We ran RPBE on Ta/Co(0001) (single adatom, 1.5% biaxial tensile strain) and found that its distance to the nearest Co atom (at the easiest hop's saddle) is 2.24 Å, its height above the clean surface's outermost atom (at the easiest hop's saddle) is 1.71 Å, its Bader charge (at the easiest hop's saddle) is 0.65 e and its magnitude of its Hirshfeld spin moment (at the easiest hop's saddle) is 0.86 μB. We ran r2SCAN+rVV10 on a single Nb adatom on bare CoSi2(111), ending in a Si-Co-Si trilayer and found that its distance to the nearest Co atom (at the easiest hop's saddle) is 2.18 Å, its height above the clean surface's outermost atom (at the easiest hop's saddle) is 1.35 Å, its Bader charge (at the easiest hop's saddle) is 0.83 e and its magnitude of its Hirshfeld spin moment (at the easiest hop's saddle) is 0.77 μB.